Computed values

1. Mn2VWO6 (P1): r2SCAN+U density 6.63 g/cm³, energy above competing phases 61 meV/atom
2. NbS$_{3}$-I: r2SCAN+rVV10 density 4.09 g/cm³, cohesive energy 4.95 eV/atom [lab value: density = 4.143 g/cm³ (distorted ZrSe3 type)]
3. YSc$_{4}$N$_{5}$ (C2/m): DFT-r2SCAN density 4.67 g/cm³, energy above competing phases 41 meV/atom, cohesive energy 6.51 eV/atom
4. LiGa(CO$_{3}$)$_{2}$·10H$_{2}$O (P-1): r2SCAN+rVV10 density 2.14 g/cm³, energy above competing phases 17 meV/atom, cohesive energy 4.05 eV/atom
5. Sc$_{2}$VN$_{3}$ (P-3m1): DFT-r2SCAN density 4.85 g/cm³, cohesive energy 6.37 eV/atom, states at Fermi level 0.28 per eV per atom
6. Ag$_{2}$Ta$_{2}$Se$_{5}$ (R-3m): r2SCAN+rVV10 density 8.64 g/cm³, energy above competing phases 99 meV/atom, cohesive energy 4.63 eV/atom, states at Fermi level 0.55 per eV per atom
7. InReS$_{3}$ (P-1): r2SCAN+rVV10 density 6.13 g/cm³, energy above competing phases 45 meV/atom, cohesive energy 4.62 eV/atom
8. TaMn7Ni8Sb8 (F-43m): DFT-r2SCAN density 8.06 g/cm³, energy above competing phases -7 meV/atom, cohesive energy 4.05 eV/atom, states at Fermi level 0.17 per eV per atom
9. Ti$_{4}$Ta$_{7}$Mn (P4$_{2}$/mmc): DFT-r2SCAN density 11.83 g/cm³, energy above competing phases 85 meV/atom, cohesive energy 6.41 eV/atom, states at Fermi level 1.10 per eV per atom
10. SrMnGeO$_{5}$ (Cmce): r2SCAN+U density 5.36 g/cm³, energy above competing phases 0 meV/atom
11. KCoO$_{2}$ (P1): DFT-r2SCAN density 3.20 g/cm³, energy above competing phases 111 meV/atom, cohesive energy 4.18 eV/atom [lab value: KCoO2 (tetragonal, P4/nmm): density = 3.65 g/cm³ (powder, directly measured, not X-ray density)]
12. CrAuS₂ (P6₃/mmc): DFT-r2SCAN density 6.74 g/cm³, energy above competing phases -61 meV/atom, cohesive energy 3.96 eV/atom